{"compound": "a free-standing (110) film of 10 cation layers cut from rock salt (Fm-3m) AlN", "system": "2×2 cell, with 2 HF taken up on each face per 46 Å² cell", "method": "r²SCAN+rVV10", "remark": "not checked against measurements", "mean bond length of F bound to 2 cations (at the surface) [Å]": 1.86, "mean Bader charge of F bound to 2 cations (at the surface) [e]": -0.89, "mean bond length of N bound to 4 cations (at the surface) [Å]": 1.88, "mean Bader charge of N bound to 4 cations (at the surface) [e]": -2.36, "mean bond length of NH bound to 3 cations (at the surface) [Å]": 1.94, "mean Bader charge of NH bound to 3 cations (at the surface) [e]": -1.60}